DFT results

## Ba4Sr3LaIr4Ta4O24 [No. 215]
r²SCAN results
mass density: 8.89 g cm⁻³
formation energy with respect to competing phases: 105 meV/atom
atomisation energy per atom: 6.30 eV per atom
electronic DOS g(E_F): 0.26 per eV per atom

## Ru3Al2 [No. 139]
r²SCAN results
ΔE_f: -0.53 eV per atom

## TaPtAl [No. 63]
r²SCAN results
magnetization M: 0.00 μB per atom

## Ti4Mo2N7 [No. 164]
r²SCAN results
volume per atom: 10.2 Å³ per atom

## CdInGaGeN4 [No. 82]
r²SCAN results
magnetization M: 0.00 μB per atom

## TiTcGe (10-11) [No. 189]
r²SCAN results
E_surf: 2.30 J m-2

## HgTi3S4 [No. 3]
r²SCAN results
mass density: 5.30 g cm⁻³
formation energy with respect to competing phases: 67 meV/atom
atomisation energy per atom: 4.68 eV per atom
electronic DOS g(E_F): 0.38 per eV per atom

## TiGeTe (001) [No. 129], slab: large
BEEF-vdW, on RPBE's structures results
Cl adsorption energy (BEEF-vdW): 0.20 eV

## Ge15Si8 [Pm-3n]
r²SCAN+rVV10 results
volume per atom: 24.6 Å³ per atom

## CdZn7P16 [No. 7]
r²SCAN+rVV10 results
ΔE_f: -0.29 eV per atom

## Sr11P6O2 [No. 72]
r²SCAN results
ΔE_f: -1.59 eV per atom

## Cu3Au-type Pt3Ge
r²SCAN results
magnetization M: 0.00 μB per atom

## Zn3Al4O9 [No. 15]
a calculation of effective masses (r²SCAN on HSE06's structure, without spin-orbit coupling) results
electron DOS mass: 0.37 m_e
valence-band DOS effective mass: 5.33 m_e
average hole effective mass: 4.13 m_e
smallest vertical gap to the next band up among states near the conduction band edge: 0.79 eV
minimum directional electron effective mass: 0.36 m_e
maximum directional electron effective mass: 0.40 m_e

## rock-salt SrS [Fm-3m]
r²SCAN+rVV10 results
shear modulus G: 36 GPa
Young's modulus: 89 GPa

## RaCu2Te2 [No. 62]
r²SCAN+rVV10 results
magnetization M: 0.00 μB per atom

## thulium pyrogermanate (Tm2Ge2O7) [No. 92]
HSE06 results
remark: 4f levels left out
calculated lowest direct bandgap: 5.80 eV